{"compound": "rhombohedral indium gallium zinc oxide", "space_group": "R3m, #160", "system": "Au on the Zn site, ordered model, charge +1, no free-carrier scattering, 1e20 defects/cm³", "method": "PBEsol (partly with r2SCAN force constants) + T-matrix and Boltzmann transport", "remark": "the same calculation in r2SCAN missed its lab check on dopants that give free carriers; the defect's scattering is probably a little low; the real, disordered material conducts heat much less well", "κ_lat perpendicular to c at room temperature [W/(m·K)]": 17.3, "lattice contribution to the thermal conductivity in the c direction at room temperature [W/(m·K)]": 14.5}